Relaxed structures from a DFT study of interstitial O at the C core of the basal 90° Shockley partial in SiC (P63mc)

They can include metastable forms and reference structures, such as a clean host or a free molecule. Learned potentials proposed many of the starting structures, and made any amorphous part.

The defect in the dipole's cell (C448OSi448, charge -1, net moment 1 μB), relaxed in r2SCAN:
897
Lattice="19.5527 -20.1928 -1.5565 17.7566 20.1928 1.5522 0 0 12.3107" pbc="T T T"
C 17.575 -17.968 -0.01
Si 19.368 -17.344 -0.005
C 19.453 -15.451 -0.007
Si 15.939 -14.798 -0.008
Si 21.243 -14.826 -0.008
C 15.971 -12.908 -0.009
C 21.284 -12.923 -0.012
Si 14.207 -12.277 -0.009
Si 19.513 -12.291 -0.01
Si 24.854 -12.313 -0.02
C 14.207 -10.406 -0.01
C 19.523 -10.399 -0.011
C 24.868 -10.4 -0.015
Si 12.431 -9.792 -0.008
Si 17.745 -9.768 -0.011
Si 23.086 -9.758 -0.013
Si 28.435 -9.765 -0.017
C 12.417 -7.922 -0.01
C 17.725 -7.877 -0.011
C 23.079 -7.847 -0.011
C 28.444 -7.835 -0.01
Si 8.888 -7.34 -0.023
Si 14.175 -7.288 -0.008
Si 19.493 -7.244 -0.012
Si 24.861 -7.201 -0.01
Si 30.237 -7.21 -0.017
C 8.89 -5.49 -0.037
C 14.139 -5.416 -0.006
C 19.442 -5.354 -0.012
C 24.832 -5.288 -0.005
C 30.262 -5.292 -0.02
Si 10.638 -4.851 -0.022
Si 5.421 -4.804 -0.005
Si 15.878 -4.752 -0.011
Si 21.205 -4.709 -0.013
Si 32.083 -4.693 -0.009
Si 26.621 -4.621 0.03
C 10.626 -2.988 -0.029
C 5.502 -2.916 0.004
C 15.781 -2.86 -0.008
C 21.092 -2.813 -0.017
C 32.162 -2.787 -0.013
Si 8.893 -2.4 -0.048
Si 13.988 -2.261 -0.015
Si 3.8 -2.238 0.025
Si 19.27 -2.201 -0.013
Si 24.645 -2.118 0.009
Si 30.375 -2.111 -0.027
C 13.744 -0.374 -0.018
C 19.061 -0.315 -0.013
C 36.006 -0.306 0
C 26.566 -2.686 0.091
O 8.833 -0.737 0.118
C 4.063 -0.347 0.077
Si 5.963 0.232 0.123
Si 27.17 0.535 0.37
Si 9.307 0.152 1.418
Si 25.081 0.533 1.4
C 8.946 2.052 1.434
C 20.226 -17.982 1.537
C 22.117 -15.467 1.532
C 16.805 -15.435 1.53
Si 23.918 -14.852 1.523
Si 18.584 -14.811 1.53
C 13.326 -12.886 1.531
C 18.624 -12.915 1.529
C 23.953 -12.939 1.521
Si 16.858 -12.284 1.528
Si 22.179 -12.297 1.526
C 11.55 -10.413 1.531
C 16.862 -10.402 1.527
C 22.193 -10.396 1.527
C 27.542 -10.411 1.521
Si 9.774 -9.804 1.531
Si 15.086 -9.78 1.529
Si 20.411 -9.765 1.527
Si 25.763 -9.757 1.524
C 9.767 -7.94 1.524
C 15.069 -7.899 1.528
C 20.395 -7.865 1.527
C 25.765 -7.834 1.528
Si 11.529 -7.315 1.527
Si 16.828 -7.26 1.527
Si 22.17 -7.228 1.527
Si 27.551 -7.191 1.534
C 6.25 -5.467 1.537
C 11.505 -5.45 1.526
C 16.779 -5.375 1.527
C 22.123 -5.333 1.527
C 27.559 -5.271 1.546
Si 8.023 -4.9 1.504
Si 13.241 -4.785 1.524
Si 18.531 -4.728 1.526
Si 23.895 -4.678 1.531
Si 29.386 -4.659 1.533
C 8.05 -3.075 1.465
C 13.161 -2.895 1.528
C 18.418 -2.835 1.525
C 23.78 -2.784 1.532
C 29.455 -2.762 1.534
Si 11.381 -2.302 1.518
Si 16.612 -2.219 1.528
Si 21.943 -2.177 1.527
Si 33.117 -2.177 1.531
C 11.11 -0.414 1.548
C 16.382 -0.334 1.534
C 21.697 -0.295 1.524
C 33.356 -0.284 1.503
Si 14.546 0.276 1.541
Si 19.897 0.326 1.529
Si 35.157 0.333 1.528
Si 29.925 0.392 1.526
C 14.375 2.171 1.527
C 19.728 2.219 1.532
C 24.912 2.385 1.549
Si 10.74 2.732 1.499
Si 16.148 2.814 1.53
Si 21.47 2.864 1.534
Si 31.857 2.891 1.547
C 10.68 4.643 1.521
C 5.247 4.694 1.539
C 16.067 4.707 1.533
C 21.398 4.748 1.542
C 31.921 4.777 1.546
Si 7.057 5.301 1.51
Si 12.464 5.302 1.529
Si 17.837 5.351 1.537
C 7.078 7.226 1.526
C 12.442 7.218 1.535
C 17.799 7.247 1.541
C 23.121 7.282 1.55
C 28.427 7.32 1.546
Si 10.654 7.846 1.533
Si 16.013 7.865 1.54
Si 21.344 7.887 1.545
C 10.659 9.767 1.54
C 16.009 9.761 1.544
C 21.332 9.764 1.546
C 26.646 9.776 1.546
Si 14.231 10.398 1.543
Si 19.562 10.396 1.546
Si 24.871 10.388 1.547
C 14.254 12.305 1.548
C 19.576 12.286 1.55
C 24.87 12.254 1.547
Si 16.043 12.927 1.549
C 2.889 -2.872 1.556
Si 6.368 -2.366 1.572
Si 27.663 -2.095 1.607
C 1.341 -0.319 1.556
Si 3.155 0.298 1.573
C 3.349 2.192 1.557
C 30.082 2.286 1.56
Si 5.179 2.788 1.551
Si 26.663 2.99 1.602
C 26.666 4.845 1.575
Si 23.148 5.404 1.551
Si 28.426 5.457 1.551
Si 26.652 7.917 1.552
Si 21.353 12.902 1.551
C 16.098 14.821 1.554
C 21.396 14.783 1.556
Si 17.895 15.448 1.557
C 18.004 17.343 1.565
Si 16.257 17.991 1.559
C 28.155 -0.242 1.738
C 6.724 -0.531 1.821
C 8.231 -0.554 2.661
Si 8.791 -2.378 2.988
Si 24.686 -2.122 3.041
C 30.818 -0.252 3.017
C 24.415 -0.239 2.997
Si 22.558 0.358 3.042
Si 7.925 2.707 2.988
C 7.95 4.635 3.029
C 17.571 -17.967 3.069
Si 19.364 -17.344 3.073
C 19.451 -15.45 3.07
Si 15.95 -14.785 3.07
Si 21.241 -14.825 3.069
C 15.977 -12.9 3.069
C 21.282 -12.922 3.066
Si 14.209 -12.279 3.07
Si 19.512 -12.291 3.067
Si 24.855 -12.313 3.058
C 14.208 -10.408 3.068
C 19.522 -10.399 3.067
C 24.868 -10.4 3.063
Si 12.432 -9.794 3.067
Si 17.744 -9.77 3.067
Si 23.086 -9.759 3.065
Si 28.435 -9.763 3.063
C 12.419 -7.925 3.06
C 17.725 -7.878 3.066
C 23.079 -7.847 3.066
C 28.444 -7.833 3.073
Si 8.887 -7.345 3.067
Si 14.175 -7.285 3.062
Si 19.492 -7.245 3.066
Si 24.861 -7.202 3.067
Si 30.237 -7.209 3.075
C 8.882 -5.493 3.057
C 14.137 -5.409 3.059
C 19.44 -5.355 3.065
C 24.835 -5.292 3.067
C 30.264 -5.292 3.085
Si 5.41 -4.821 3.089
Si 10.618 -4.832 3.057
Si 15.876 -4.749 3.063
Si 21.203 -4.71 3.065
Si 32.089 -4.7 3.077
Si 26.624 -4.624 3.075
C 5.485 -2.946 3.111
C 10.571 -2.94 3.059
C 15.773 -2.856 3.064
C 21.086 -2.818 3.064
C 32.182 -2.805 3.082
C 26.575 -2.691 3.078
Si 3.779 -2.25 3.102
Si 13.977 -2.252 3.069
Si 19.268 -2.201 3.063
Si 30.413 -2.115 3.072
C 3.952 -0.351 3.126
C 13.692 -0.37 3.107
C 19.047 -0.317 3.058
C 35.993 -0.305 3.078
Si 11.813 0.215 3.148
Si 0.496 0.318 3.096
Si 17.243 0.308 3.062
Si 32.561 0.358 3.055
C 6.054 2.129 3.082
C 11.656 2.115 3.071
C 17.071 2.201 3.065
C 22.357 2.245 3.075
C 32.708 2.252 3.079
C 27.527 2.375 3.149
Si 2.484 2.828 3.097
Si 13.448 2.775 3.071
Si 18.825 2.841 3.068
Si 24.072 2.929 3.099
Si 34.484 2.868 3.08
Si 29.277 2.997 3.095
C 13.375 4.675 3.07
C 18.742 4.728 3.075
C 24.032 4.8 3.101
C 29.3 4.848 3.085
Si 9.755 5.268 3.059
Si 15.155 5.329 3.074
Si 20.501 5.372 3.08
Si 25.784 5.445 3.109
Si 31.07 5.434 3.084
C 9.758 7.202 3.07
C 15.123 7.234 3.078
C 20.465 7.261 3.083
C 25.772 7.31 3.095
Si 7.979 7.859 3.067
Si 13.333 7.853 3.077
Si 18.685 7.876 3.081
Si 23.996 7.905 3.089
Si 29.311 7.918 3.086
C 13.333 9.762 3.081
C 18.675 9.763 3.084
C 23.986 9.77 3.086
Si 11.555 10.414 3.079
Si 16.901 10.396 3.083
Si 22.213 10.39 3.086
C 11.57 12.34 3.085
C 16.921 12.295 3.087
C 22.217 12.266 3.09
Si 13.369 12.947 3.085
Si 18.704 12.917 3.09
Si 23.99 12.865 3.087
C 13.413 14.848 3.088
C 18.756 14.806 3.095
Si 20.544 15.428 3.097
Si 15.224 15.464 3.092
C 15.327 17.362 3.094
Si 18.913 17.977 3.104
Si 5.745 0.235 3.183
Si 27.876 0.562 3.443
Si 8.288 0.206 4.386
Si 29.969 0.538 4.474
C 8.779 2.079 4.52
C 20.224 -17.98 4.613
Si 22.032 -17.361 4.617
C 22.116 -15.464 4.607
C 16.804 -15.438 4.609
Si 18.584 -14.813 4.61
Si 23.917 -14.847 4.6
C 13.324 -12.893 4.609
C 18.624 -12.916 4.608
C 23.953 -12.936 4.597
Si 16.858 -12.284 4.608
Si 22.179 -12.297 4.603
C 11.552 -10.414 4.606
C 16.862 -10.401 4.607
C 22.192 -10.395 4.604
C 27.54 -10.41 4.599
Si 9.775 -9.808 4.609
Si 15.086 -9.778 4.605
Si 20.411 -9.763 4.605
Si 25.762 -9.756 4.602
C 9.769 -7.948 4.604
C 15.067 -7.896 4.602
C 20.397 -7.863 4.604
C 25.763 -7.832 4.606
Si 11.532 -7.325 4.595
Si 16.827 -7.259 4.603
Si 22.173 -7.225 4.605
Si 27.546 -7.182 4.612
C 6.258 -5.467 4.619
C 11.514 -5.464 4.584
C 16.778 -5.375 4.601
C 22.13 -5.328 4.604
C 27.537 -5.247 4.625
Si 8.023 -4.87 4.596
Si 13.251 -4.801 4.6
Si 18.531 -4.729 4.602
Si 23.907 -4.671 4.604
Si 29.341 -4.608 4.61
C 8.052 -3.015 4.566
C 2.884 -2.869 4.64
C 13.187 -2.921 4.6
C 18.419 -2.837 4.601
C 23.814 -2.768 4.595
C 29.338 -2.634 4.607
Si 11.414 -2.368 4.622
Si 16.617 -2.221 4.601
Si 21.955 -2.175 4.595
Si 33.128 -2.178 4.613
C 1.337 -0.319 4.645
C 16.411 -0.334 4.601
C 21.7 -0.295 4.57
C 33.357 -0.285 4.61
Si 14.595 0.282 4.608
Si 19.898 0.326 4.586
Si 35.156 0.334 4.621
Si 25.121 0.385 4.597
C 3.355 2.189 4.64
C 14.401 2.177 4.6
C 19.724 2.218 4.605
C 24.959 2.283 4.63
C 30.14 2.388 4.623
Si 10.676 2.674 4.592
Si 5.192 2.788 4.636
Si 16.163 2.82 4.604
Si 21.464 2.864 4.611
Si 31.891 2.934 4.62
C 10.652 4.614 4.604
C 5.25 4.693 4.617
C 16.074 4.711 4.61
C 21.396 4.75 4.618
C 31.94 4.805 4.621
Si 7.06 5.294 4.589
Si 12.451 5.289 4.608
Si 17.842 5.354 4.614
Si 23.142 5.416 4.627
Si 28.426 5.446 4.634
C 7.08 7.223 4.602
C 12.436 7.211 4.613
C 17.802 7.249 4.619
C 23.117 7.29 4.627
C 28.427 7.312 4.626
Si 10.653 7.849 4.61
Si 16.016 7.867 4.617
Si 21.342 7.89 4.624
Si 26.653 7.915 4.631
C 10.659 9.77 4.616
C 16.009 9.763 4.62
C 21.329 9.765 4.625
C 26.646 9.774 4.624
Si 14.232 10.401 4.619
Si 19.56 10.395 4.624
Si 24.871 10.385 4.625
C 14.253 12.308 4.624
C 19.572 12.284 4.629
C 24.869 12.251 4.625
Si 16.043 12.928 4.626
Si 21.349 12.897 4.63
C 16.097 14.822 4.63
C 21.387 14.775 4.636
Si 17.895 15.449 4.634
C 18.002 17.346 4.641
Si 16.252 17.991 4.635
Si 6.368 -2.301 4.653
Si 27.382 -2.067 4.673
C 6.539 -0.4 4.742
Si 3.15 0.296 4.674
Si 26.669 2.971 4.676
C 26.663 4.831 4.651
C 11.019 -0.535 4.796
C 26.895 -0.235 4.798
C 9.491 -0.555 5.526
Si 8.982 -2.382 6.037
C 17.576 -17.968 6.146
C 19.454 -15.451 6.149
Si 15.94 -14.799 6.147
Si 21.243 -14.826 6.148
C 15.972 -12.909 6.146
C 21.284 -12.922 6.144
Si 14.208 -12.279 6.146
Si 19.514 -12.291 6.145
Si 24.853 -12.311 6.136
C 14.208 -10.408 6.144
C 19.523 -10.399 6.144
C 24.867 -10.398 6.141
Si 12.433 -9.796 6.143
Si 17.745 -9.769 6.144
Si 23.086 -9.757 6.143
Si 28.435 -9.764 6.139
C 12.42 -7.929 6.136
C 17.725 -7.877 6.142
C 23.079 -7.846 6.144
C 28.444 -7.834 6.146
Si 8.886 -7.343 6.143
Si 14.176 -7.288 6.141
Si 19.493 -7.244 6.143
Si 24.86 -7.201 6.146
Si 30.237 -7.209 6.139
C 8.894 -5.495 6.128
C 14.14 -5.413 6.139
C 19.443 -5.354 6.141
C 24.832 -5.288 6.15
C 30.262 -5.291 6.136
Si 10.652 -4.891 6.142
Si 15.881 -4.753 6.141
Si 21.206 -4.709 6.141
Si 32.083 -4.693 6.147
C 10.667 -3.063 6.141
C 15.788 -2.862 6.139
C 21.094 -2.814 6.136
C 32.163 -2.787 6.142
Si 14.001 -2.259 6.141
Si 19.275 -2.201 6.137
Si 30.376 -2.111 6.128
C 13.798 -0.37 6.15
C 19.071 -0.315 6.134
C 24.236 -0.264 6.1
C 30.64 -0.219 6.081
Si 17.261 0.308 6.138
Si 22.492 0.349 6.122
Si 32.495 0.368 6.128
C 11.697 2.115 6.121
C 17.076 2.202 6.144
C 22.347 2.244 6.146
Si 7.946 2.733 6.1
Si 13.47 2.788 6.133
Si 18.829 2.839 6.147
C 7.952 4.655 6.127
C 13.386 4.685 6.144
Si 9.759 5.281 6.14
Si 15.162 5.335 6.148
C 9.759 7.211 6.148
Si 7.978 7.861 6.145
Si 19.368 -17.345 6.152
Si 5.415 -4.809 6.158
Si 26.621 -4.621 6.185
C 5.489 -2.934 6.171
C 26.566 -2.686 6.246
Si 3.789 -2.24 6.186
Si 24.645 -2.118 6.164
C 3.997 -0.344 6.228
C 36.002 -0.307 6.155
Si 11.991 0.214 6.185
Si 0.488 0.319 6.175
C 6.08 2.154 6.188
C 32.697 2.253 6.158
C 27.515 2.352 6.227
Si 24.066 2.933 6.152
Si 29.268 2.945 6.177
Si 34.48 2.864 6.162
C 18.745 4.728 6.153
C 24.029 4.801 6.159
C 29.293 4.817 6.171
Si 20.503 5.372 6.158
Si 25.783 5.442 6.183
Si 31.064 5.422 6.162
C 15.127 7.238 6.154
C 20.466 7.261 6.162
C 25.771 7.308 6.171
Si 13.336 7.857 6.151
Si 18.686 7.877 6.16
Si 23.996 7.904 6.167
Si 29.311 7.918 6.162
C 13.336 9.763 6.156
C 18.674 9.763 6.163
C 23.986 9.769 6.165
Si 11.557 10.411 6.157
Si 16.901 10.397 6.161
Si 22.214 10.39 6.165
C 11.576 12.329 6.163
C 16.92 12.295 6.165
C 22.219 12.268 6.168
Si 13.371 12.945 6.165
Si 18.703 12.917 6.168
Si 23.995 12.866 6.167
C 13.419 14.845 6.17
C 18.754 14.806 6.174
Si 20.541 15.428 6.178
Si 15.227 15.463 6.171
C 15.333 17.361 6.175
Si 18.909 17.977 6.186
Si 5.844 0.254 6.29
Si 27.17 0.535 6.526
Si 9.396 0.223 7.338
C 8.13 -2.956 7.62
Si 25.079 0.533 7.556
C 8.991 2.136 7.559
C 20.226 -17.982 7.695
C 22.118 -15.466 7.689
C 16.806 -15.436 7.686
Si 23.92 -14.852 7.682
Si 18.585 -14.811 7.686
C 13.327 -12.886 7.686
C 18.624 -12.915 7.684
C 23.954 -12.939 7.679
Si 16.858 -12.285 7.684
Si 22.18 -12.297 7.682
C 11.552 -10.414 7.686
C 16.863 -10.402 7.682
C 22.193 -10.396 7.682
C 27.541 -10.41 7.678
Si 9.774 -9.806 7.688
Si 15.087 -9.781 7.683
Si 20.41 -9.765 7.683
Si 25.762 -9.757 7.68
C 9.769 -7.945 7.682
C 15.069 -7.901 7.679
C 20.394 -7.865 7.682
C 25.764 -7.834 7.684
Si 11.538 -7.338 7.681
Si 16.828 -7.261 7.681
Si 22.17 -7.228 7.683
Si 27.551 -7.191 7.689
C 11.526 -5.493 7.675
C 6.276 -5.438 7.692
C 16.782 -5.378 7.679
C 22.123 -5.333 7.683
C 27.559 -5.27 7.701
Si 8.057 -4.814 7.658
Si 13.25 -4.798 7.679
Si 18.534 -4.73 7.68
Si 23.895 -4.678 7.686
Si 29.386 -4.659 7.689
C 2.885 -2.872 7.715
C 13.196 -2.908 7.677
C 18.427 -2.838 7.677
C 23.78 -2.784 7.688
C 29.455 -2.762 7.69
Si 6.401 -2.345 7.707
Si 11.415 -2.343 7.68
Si 16.627 -2.222 7.678
Si 21.943 -2.177 7.682
Si 33.117 -2.177 7.687
C 11.171 -0.439 7.704
C 1.325 -0.319 7.716
C 16.431 -0.335 7.678
C 21.697 -0.295 7.679
C 33.356 -0.284 7.66
Si 3.129 0.3 7.736
Si 14.625 0.281 7.685
Si 19.898 0.325 7.684
Si 35.157 0.333 7.685
Si 29.925 0.392 7.681
C 3.343 2.195 7.714
C 14.397 2.176 7.679
C 19.728 2.218 7.687
C 30.082 2.285 7.715
C 24.911 2.384 7.705
Si 5.175 2.802 7.706
Si 10.766 2.765 7.652
Si 16.161 2.821 7.684
Si 21.47 2.864 7.69
Si 31.857 2.891 7.702
C 5.244 4.705 7.694
C 10.698 4.67 7.676
C 16.074 4.712 7.688
C 21.398 4.748 7.698
C 26.666 4.845 7.731
C 31.921 4.776 7.701
Si 7.054 5.311 7.666
Si 12.475 5.318 7.684
Si 17.842 5.354 7.692
Si 23.148 5.404 7.707
Si 28.427 5.457 7.706
C 7.077 7.234 7.681
C 12.449 7.229 7.69
C 17.802 7.25 7.697
C 23.121 7.282 7.706
C 28.427 7.32 7.701
Si 10.657 7.852 7.689
Si 16.016 7.868 7.695
Si 21.344 7.888 7.702
Si 26.652 7.915 7.708
C 10.66 9.771 7.695
C 16.009 9.763 7.699
C 21.332 9.765 7.704
C 26.646 9.774 7.702
Si 14.232 10.399 7.698
Si 19.561 10.396 7.703
Si 24.871 10.387 7.705
C 14.253 12.306 7.703
C 19.575 12.285 7.706
C 24.871 12.252 7.704
Si 16.043 12.927 7.705
Si 21.352 12.901 7.708
C 16.096 14.821 7.71
C 21.392 14.779 7.713
Si 17.894 15.448 7.714
C 18 17.343 7.722
Si 16.254 17.991 7.715
Si 27.663 -2.095 7.763
C 6.625 -0.488 7.845
Si 26.663 2.99 7.757
C 28.155 -0.242 7.893
C 8.066 -0.391 8.457
Si 7.942 2.72 9.128
C 17.571 -17.967 9.226
Si 19.364 -17.344 9.231
C 19.451 -15.45 9.226
Si 15.95 -14.785 9.225
Si 21.241 -14.825 9.225
C 15.978 -12.901 9.224
C 21.282 -12.922 9.222
Si 14.209 -12.28 9.226
Si 19.512 -12.291 9.223
Si 24.857 -12.315 9.215
C 14.209 -10.409 9.224
C 19.522 -10.399 9.222
C 24.869 -10.401 9.219
Si 12.434 -9.797 9.225
Si 17.744 -9.77 9.222
Si 23.087 -9.759 9.221
Si 28.435 -9.764 9.219
C 12.422 -7.931 9.223
C 17.723 -7.878 9.221
C 23.079 -7.848 9.221
C 28.444 -7.833 9.229
Si 8.886 -7.328 9.216
Si 14.178 -7.292 9.218
Si 19.492 -7.245 9.221
Si 24.861 -7.202 9.222
Si 30.237 -7.209 9.231
C 8.89 -5.475 9.202
C 14.146 -5.421 9.212
C 19.44 -5.356 9.221
C 24.835 -5.292 9.222
C 30.264 -5.292 9.24
Si 10.642 -4.856 9.198
Si 5.422 -4.803 9.237
Si 15.884 -4.754 9.218
Si 21.203 -4.711 9.221
Si 32.089 -4.7 9.233
Si 26.624 -4.624 9.23
C 10.65 -3.031 9.188
C 5.505 -2.929 9.249
C 15.796 -2.864 9.216
C 21.087 -2.819 9.22
C 32.182 -2.805 9.238
C 26.574 -2.691 9.233
Si 14.009 -2.262 9.218
Si 19.27 -2.203 9.22
Si 8.968 -2.136 9.229
Si 24.685 -2.122 9.197
Si 30.413 -2.115 9.227
C 13.803 -0.372 9.217
C 19.054 -0.319 9.217
C 30.818 -0.252 9.172
C 35.993 -0.305 9.238
C 24.413 -0.239 9.153
Si 11.978 0.213 9.215
Si 17.255 0.306 9.223
Si 22.556 0.358 9.199
Si 32.561 0.358 9.211
C 6.06 2.142 9.225
C 11.685 2.114 9.208
C 17.074 2.201 9.223
C 22.356 2.245 9.232
C 32.708 2.252 9.235
Si 13.463 2.784 9.222
Si 18.827 2.841 9.225
Si 34.484 2.868 9.236
Si 29.277 2.997 9.25
C 7.955 4.649 9.18
C 13.386 4.683 9.223
C 18.744 4.728 9.231
C 29.3 4.848 9.24
Si 9.762 5.278 9.211
Si 15.162 5.334 9.229
Si 20.502 5.373 9.236
Si 31.07 5.434 9.24
C 9.76 7.209 9.225
C 15.126 7.238 9.233
C 20.466 7.262 9.24
Si 7.979 7.86 9.224
Si 13.336 7.858 9.233
Si 18.686 7.877 9.237
Si 23.996 7.905 9.245
Si 29.312 7.918 9.241
C 13.334 9.766 9.237
C 18.675 9.764 9.24
C 23.987 9.77 9.243
Si 11.555 10.416 9.236
Si 16.901 10.397 9.239
Si 22.217 10.396 9.242
C 11.57 12.341 9.241
C 16.921 12.295 9.243
C 22.226 12.276 9.245
Si 13.369 12.948 9.241
Si 18.704 12.918 9.246
Si 24.003 12.886 9.243
C 13.413 14.848 9.244
Si 15.224 15.464 9.248
Si 3.792 -2.246 9.251
C 3.945 -0.348 9.279
Si 5.739 0.244 9.294
Si 0.496 0.318 9.259
C 27.526 2.375 9.304
Si 2.485 2.828 9.256
Si 24.071 2.928 9.254
C 24.032 4.799 9.256
Si 25.784 5.444 9.265
C 25.771 7.31 9.251
C 18.755 14.806 9.251
Si 20.544 15.429 9.254
C 15.326 17.363 9.251
Si 18.909 17.977 9.262
Si 27.876 0.562 9.599
Si 8.332 0.27 10.234
C 9.829 -0.687 10.252
Si 29.968 0.538 10.63
Si 8.038 -4.829 10.731
C 8.08 -2.966 10.72
Si 11.464 -2.403 10.724
C 11.217 -0.563 10.72
C 21.698 -0.295 10.729
Si 19.895 0.325 10.748
C 8.79 2.099 10.677
Si 10.681 2.671 10.726
C 10.659 4.615 10.749
Si 7.067 5.286 10.746
C 20.226 -17.98 10.768
Si 22.036 -17.362 10.772
C 22.117 -15.465 10.763
C 16.803 -15.437 10.764
Si 23.92 -14.853 10.755
Si 18.583 -14.812 10.765
C 13.323 -12.892 10.765
C 18.623 -12.916 10.763
C 23.954 -12.94 10.754
Si 16.858 -12.284 10.764
Si 22.18 -12.298 10.759
C 11.551 -10.413 10.764
C 16.862 -10.401 10.763
C 22.193 -10.396 10.76
C 27.541 -10.413 10.754
Si 9.775 -9.804 10.762
Si 15.086 -9.778 10.762
Si 20.411 -9.764 10.76
Si 25.763 -9.757 10.758
C 9.769 -7.943 10.753
C 15.067 -7.897 10.761
C 20.396 -7.863 10.76
C 25.763 -7.832 10.762
Si 11.533 -7.321 10.757
Si 16.827 -7.26 10.761
Si 22.173 -7.226 10.76
Si 27.546 -7.182 10.768
C 11.519 -5.463 10.753
C 6.271 -5.45 10.768
C 16.778 -5.376 10.76
C 22.13 -5.328 10.76
C 27.537 -5.247 10.78
Si 13.266 -4.815 10.754
Si 18.531 -4.73 10.76
Si 23.906 -4.671 10.76
Si 29.341 -4.608 10.765
C 13.229 -2.952 10.756
C 2.893 -2.866 10.792
C 18.42 -2.838 10.76
C 23.813 -2.769 10.751
C 29.338 -2.633 10.762
Si 6.399 -2.279 10.773
Si 16.619 -2.223 10.762
Si 21.954 -2.175 10.753
Si 33.128 -2.178 10.769
Si 27.382 -2.067 10.828
C 6.614 -0.388 10.819
C 1.351 -0.319 10.807
C 16.415 -0.337 10.765
C 33.357 -0.285 10.766
Si 3.175 0.295 10.835
Si 14.602 0.279 10.764
Si 35.155 0.334 10.779
Si 25.12 0.385 10.752
C 3.364 2.188 10.798
C 14.4 2.175 10.759
C 19.723 2.218 10.763
C 24.959 2.283 10.786
C 30.14 2.388 10.779
Si 5.203 2.777 10.788
Si 16.161 2.819 10.762
Si 21.463 2.864 10.768
Si 31.891 2.934 10.776
Si 26.669 2.972 10.831
C 5.256 4.686 10.775
C 16.074 4.71 10.767
C 21.395 4.749 10.774
C 26.663 4.832 10.806
C 31.94 4.806 10.777
Si 12.452 5.29 10.759
Si 17.841 5.354 10.771
Si 23.142 5.417 10.783
Si 28.426 5.446 10.789
C 7.082 7.219 10.76
C 12.438 7.212 10.767
C 17.802 7.249 10.775
C 23.117 7.29 10.783
C 28.427 7.313 10.782
Si 10.654 7.85 10.765
Si 16.016 7.867 10.773
Si 21.342 7.892 10.779
Si 26.653 7.915 10.787
C 10.66 9.77 10.773
C 16.009 9.763 10.777
C 21.331 9.769 10.78
C 26.646 9.774 10.78
Si 14.232 10.401 10.776
Si 19.561 10.398 10.78
Si 24.872 10.39 10.78
C 14.253 12.309 10.78
C 19.577 12.287 10.783
C 24.872 12.257 10.78
Si 16.043 12.928 10.782
Si 21.354 12.904 10.785
C 16.097 14.822 10.786
C 21.396 14.783 10.79
Si 17.895 15.449 10.791
C 18.002 17.347 10.799
Si 16.252 17.992 10.793
C 26.895 -0.235 10.954
C 30.639 -0.219 12.236
C 24.236 -0.264 12.256
Si 11.911 0.213 12.284
Si 0.495 0.32 12.33
Si 17.243 0.306 12.306
Si 22.492 0.349 12.279
Si 32.494 0.368 12.283
C 6.097 2.135 12.348
C 11.67 2.113 12.269
C 17.07 2.2 12.304
C 22.348 2.244 12.302
C 32.696 2.254 12.314
Si 7.946 2.703 12.252
Si 13.453 2.779 12.286
Si 18.825 2.838 12.305
Si 24.066 2.933 12.308
Si 29.268 2.945 12.333
Si 34.479 2.865 12.317
C 7.959 4.635 12.288
C 13.378 4.678 12.299
C 18.743 4.726 12.31
C 24.029 4.802 12.314
C 29.293 4.817 12.326
Si 9.759 5.27 12.29
Si 15.157 5.33 12.304
Si 20.502 5.372 12.314
Si 25.783 5.442 12.338
Si 31.063 5.423 12.318
C 9.76 7.204 12.302
C 15.124 7.235 12.31
C 20.465 7.261 12.317
C 25.771 7.309 12.327
Si 7.979 7.857 12.301
Si 13.334 7.853 12.307
Si 18.685 7.877 12.315
Si 23.996 7.905 12.322
Si 29.311 7.919 12.319
C 13.335 9.76 12.312
C 18.675 9.764 12.318
C 23.987 9.771 12.319
Si 11.557 10.41 12.313
Si 16.901 10.397 12.317
Si 22.216 10.395 12.32
C 11.576 12.328 12.318
C 16.922 12.296 12.321
C 22.224 12.274 12.322
Si 13.371 12.945 12.321
Si 18.705 12.919 12.322
Si 24 12.879 12.32
C 13.419 14.844 12.326
C 18.757 14.808 12.328
Si 20.546 15.432 12.331
Si 15.227 15.463 12.327
C 15.333 17.361 12.331
Si 18.916 17.978 12.341
C 27.515 2.352 12.383
